Calculated properties

Cd₃Hg₂S₂Te₃ (space group R3m), (112̄0) face, 4.4 Å film / GGA-PBEsol / electron affinity 3.73 eV
cubic BAs (space group F-43m) / evGW0@PBEsol / calculated widest gap near the Fermi level 1.669 eV / calculated gap between filled and empty levels 1.669 eV; vs lab value: band gap = 1.82 eV (zincblende)
Ca₂Zn₂Bi₃ (space group P1̄) / DFT-LDA / density of states within about 0.4 eV of the Fermi level 0.198 states/eV per atom
RuCo₂Ni (space group P6̄m2), (112̄0) face, 6.4 Å film / r²SCAN / density of states within about 0.2 eV of the Fermi level 0.975 states/eV per atom / spin polarisation near the Fermi level -34.80 % / largest spin moment on one atom 2.164 μB
Ca₆AuZn₅ (space group Cmmm), (100) face, 7.7 Å film / r²SCAN / surface energy 0.76 J/m2
Cd₃PI₃ (space group Pm), silicon substituting for phosphorus, 1 in 4 / DD-PBE0 / calculated gap between filled and empty levels 0.937 eV / net spin moment of the cell 1 μB / largest spin moment on one atom 0.253 μB
CoFCl (space group P2₁/m), atomically thin sheet, 1 layer / HSE / ionization energy 8.06 eV
Pd₂NiAu (space group R3̄m), (112̄0) face, 5.5 Å film / HSE (remark: doubtful: the cells may be in different spin or electronic states, so their differences needn't come from the stated change) / work function 4.77 eV
Sc3Cu2Zn (space group P-3m1), neutral Sc vacancy (next to 4 Cu and 4 Zn), 36-atom cell, from the pure elements / r²SCAN / defect formation energy 2.33 eV
Zr₂TiIr₂In₃ (space group Amm2), (010) face, 19.3 Å film / HISS / work function 3.95 eV
TiS₃ (space group P2₁/m), lead substituting for sulfur (site 3 of 3), 1 in 24 / PBEsol+DMFT / largest lasting moment of a d shell in the paramagnet 0.319 μB / largest instantaneous moment of a d shell 1.501 μB
TaRuRhGe (space group I4̄m2), (100) face, 6.0 Å film / r²SCAN+D3(BJ) / surface energy 2.91 J/m2
Be₂Ge₂P₃Sb (space group C2) / HSE / energy of formation -0.21 eV/atom
W₃MoSi₂C₆ (space group P3m1), neutral silicon vacancy (site 1 of 2), 48-atom cell, from the pure elements / r²SCAN / defect formation energy 4.14 eV
V3Cr5 (space group Im-3m), neutral V-on-Cr antisite (next to 2 Cr and 6 V), 32-atom cell / HSE / density of states within about 0.4 eV of the Fermi level 0.619 states/eV per atom
Cd₄HgSSe₄ (space group Imm2), (100) face, 6.4 Å film / HSE / calculated band gap 2.00 eV
AgAl (space group Fd3̄m), (001) face, 4.0 Å film / PET-OMat-S (machine-learned potential) / surface energy 0.91 J/m2
Pt₃Ni₇ (space group Pmm2) / GGA-PBEsol / lattice constant a 2.614 Å / lattice constant b 3.482 Å / lattice constant c 13.13 Å
WPt6Ag (space group P4/mmm) / r²SCAN / lattice constant a 3.984 Å / lattice constant c 7.778 Å
AlGaGe₂Se₂ (space group P2/m) / PET-OMat-S+D3(BJ) (machine-learned potential) / shear modulus (Hill average) 21.23 GPa / Young's modulus (Hill average) 53.27 GPa / highest zone-centre vibration of the computed cell 384.4 cm⁻¹ / energy of mixing from GaGeSe and AlGeSe in the R-3m structure -3.347 meV/atom / Poisson's ratio (Hill average) 0.255
Ag2HgBr4 (space group I-4) / SCAN+rVV10 / volume 30.0 Å³/atom
Hf₃SSe₅ (space group Cm) / HSE06+D3 / lattice constant a 6.434 Å / lattice constant b 11.14 Å / lattice constant c 6.308 Å / density 7.066 g/cm³ / mean distance to the nearest neighbour 2.601 Å / mean distance from Hf to its 6 nearest neighbours 2.638 Å
K₂ZnBr₄ (space group P2₁/m), copper substituting for zinc, 12.5% Cu / HSE / calculated widest gap near the Fermi level 2.958 eV / calculated gap between filled and empty levels 1.961 eV / net spin moment of the cell 1 μB / largest spin moment on one atom 0.624 μB
ScRh₄ (space group C2/m), lutetium substituting for scandium, 1 in 6 / r²SCAN / lattice constant a 8.682 Å / lattice constant b 3.927 Å / lattice constant c 6.142 Å / mean distance from the doped site to its 12 nearest neighbours 2.807 Å / change in volume per atom 0.858 %